Simulation summary

wadsleyite (Mg2O4Si), Sb_{Si} center, 1/4 substitution
functional: TASK
net μ_spin per cell: 0.995 μ_B
largest single-site spin moment (m_max): 0.258 μ_B

Ta4Pt2CoNiCu4Al4 (I-42m)
functional: r2SCAN
ρ: 11.69 g cm⁻³
mean nearest-neighbor separation: 2.592 angstrom
average distance between Ni and its 8 nearest neighbours: 2.612 angstrom
average distance between Co and its 8 nearest neighbours: 2.582 angstrom

trigonal Ba3Sc2ZrO9 (barium scandium zirconium oxide) (P-3m1, No. 164), neutral O_{i} center, calculated in a cell of 30 atoms
functional: PBEsol
DOS within ~0.4 eV of E_F: 0.738 states/eV per atom

VNiGa (I4mm), (110) surface, 7.5 Å film
functional: r2SCAN
theoretical band gap E_g: 0.00 eV